Simulation summary

compound & space group & method & mean atomic volume [Å3/atom] \\
\hline
NiPd3InBi & P3m1 & PBEsol & 16.5 \\
Be3Zn4S5Se2 & R3m & PET-MAD-S 1.6+D3(BJ) (machine-learned potential) & 17.9 \\
CoCu7 & P-6m2 & PET-OMat-S (machine-learned potential) & 12.7 \\
Pb2Hg3SnS6 & P3m1 & M06-SX & 23.5 \\